Formula; Space group; System; Theory; Remark; Result
4H-SiC; P63mc; Cl on C's site next to vanadium (V, which isn't a vacancy) on Si's site, in its lowest form at each charge; DD-r2SCAN; "the spin is unsure; not checked against measurements"; "defect relaxation volume in charge state +1 at E_F = E_VBM 15.1 Å^3; relaxation volume (charge state +1, electron reservoir at the CBM) 15.6 Å^3; change in formation energy per unit tensile biaxial strain in the (001) plane for charge state +1 with the Fermi level at the valence band maximum -547 meV/%; strain sensitivity of the defect formation energy under [100] uniaxial tensile stress, signed minimum over orientations (q = +1, Fermi level at VBM) -223 meV/%; maximum strain derivative of the defect formation energy over orientations, uniaxial tension along [100], charge state +1, Fermi level at the VBM -208 meV/%"
monoclinic hafnium oxide; -; Sr–vacancy complex (Sr_{Hf}–v_{O}), most stable geometry for each charge state; DFT-HSE06; not checked against measurements; "defect relaxation volume in charge state -1 at E_F = E_VBM 8.3 Å^3; relaxation volume (charge state -1, electron reservoir at the CBM) 8.2 Å^3"